vanadium(III) oxide chloride (space group #59), two-dimensional (2D) nanosheet, 2-layer-thick film; DFT (PBEsol); magnetic moment: 0.67 μB/atom
β-AlGaO3 (space group C2/m); DFT-LDA; energy of mixing from Ga2O3 and Al2O3 in the C2/m structure: 1.678 meV/atom
CuAlCl4 (space group P-42c), Hg substituting for Al, 1 in 4; DFT (PBEsol); lattice constant c: 9.640 Å; mean distance from the doped site to its 4 nearest neighbours: 2.499 Å; change in volume per atom: 4.601 %
InGaBAl3N6 (space group Cm); SCAN (remark: doubtful: the cells may differ in a second way, such as a distortion that only some of them made, so their differences needn't come from the stated change); electron effective mass: 0.28 m_e
ordered Mg₀.₇₅Zn₀.₂₅Se (space group #215); PW91 (remark: doubtful: it includes the strain energy of another functional's geometry); energy of mixing from ZnSe and MgSe in the F-43m structure: 10.31 meV/atom
TiSi₃O₈ (space group #65), neutral antisite Ti on the Si sublattice (site 2 of 2), 24-atom simulation cell; DFT (PBEsol); mean outward shift of the defect site's first shell of neighbours: 0.109 Å; largest shift of a host atom: 0.161 Å
(112̄0) MgCd₂S₂Se surface (space group #156), 6.3 Å thick film; PBEsol+D3; electron affinity: 3.71 eV
(100) Si₅C surface (space group #44), 3.5 Å thick film; DFT (PBEsol); ionization potential: 5.21 eV